| formula | symmetry | functional | result |
|---|---|---|---|
| NdPd₂O₄ | I4₁/a, no. 88 | r²SCAN | average Nd Bader charge 2.25 e; average Pd Bader charge 1.02 e; average O Bader charge -1.07 e |
| Li₄Y₃VO₈ | C2, no. 5 | r2SCAN+U | highest spin moment in any atom-centred sphere 1.56 Bohr magnetons |
| HfTi₃Al₃ | P6₃/m, no. 176 | r²SCAN | unscreened free-carrier plasma energy ħω_p 1.95 eV; minimum unscreened ħω_p over polarizations 1.67 eV; first (lowest) plasmon energy 16.61 eV; solar absorptance αs (opaque) 43 %; visible transmittance T_vis at a film thickness of 10 nm 20 %; width of the energy range where the principal components of Re ε differ in sign 0.00 eV |
| TaCrPt6 | P4/mmm | r²SCAN | imaginary dielectric function ε2 (interband only) at 0.5 eV 54; imaginary dielectric function ε2 (interband only) at 0.75 eV 40; imaginary dielectric function ε2 (interband only) at 1 eV 30; imaginary dielectric function ε2 (interband only) at 1.25 eV 44; imaginary dielectric function ε2 (interband only) at 1.5 eV 45; imaginary dielectric function ε2 (interband only) at 2 eV 31 |